{"compound": "elemental silicon", "space_group": "Fd-3m", "system": "Ta_i at the 90° Shockley partial, Burgers vector 1/6⟨112⟩, line along ⟨110⟩, glide plane (111), core structure: glide set, with the double-period reconstruction, one defect per 15.4 Å of line", "method": "r²SCAN", "distance between Ta and its closest neighboring atom at the core, charge 0 [angstrom]": 2.51, "Löwdin Q(Ta), core site, charge state 0 [e]": 0.16, "Hirshfeld moment on the Ta atom at the dislocation core (q = 0) [Bohr magnetons]": 0.37, "core-centre distance of the minimum-energy site, charge 0 [angstrom]": 1.8, "excess Voronoi volume, in the undecorated dislocation core, of the lowest-energy site for defect charge 0 [%]": 3.1}
{"compound": "molybdenum", "space_group": "Im-3m", "system": "Ta_Mo at the 1/2⟨111⟩ screw dislocation, b = 1/2⟨111⟩, ξ ∥ ⟨111⟩, defect repeated periodically every 8.1 Å along the line", "method": "GGA-PBEsol", "dNN(Ta) at the dislocation core [angstrom]": 2.68, "Loewdin partial charge of the tantalum atom at the dislocation core [e]": 0.04, "distance of the lowest-energy site from the dislocation core centre [angstrom]": 5.3, "ΔV/V (Voronoi) of its most favorable site in the clean core [%]": 0.6}
{"compound": "iridium", "space_group": "Fm-3m", "system": "Ta_Ir at the 1/2⟨110⟩ edge dislocation, b = 1/2⟨110⟩, line direction ⟨112⟩, slip plane (111), defect spacing of 9.4 Å along the line", "method": "GGA-PBEsol", "dNN(Ta) at the dislocation core [angstrom]": 2.59, "Loewdin partial charge of the tantalum atom at the dislocation core [e]": 0.15, "distance of the lowest-energy site from the dislocation core centre [angstrom]": 1.8, "ΔV/V (Voronoi) of its most favorable site in the clean core [%]": 6.6}
{"compound": "titanium", "space_group": "P63/mmc", "system": "Ta solute atom at an Ti lattice site near the I2 SF on (0001)", "method": "r²SCAN", "nearest-neighbor distance of Ta on the site nearest the fault plane [angstrom]": 2.896, "Ta nearest-neighbour distance far from the fault plane [angstrom]": 2.887, "relaxation volume far from the fault [Å^3]": 1.0}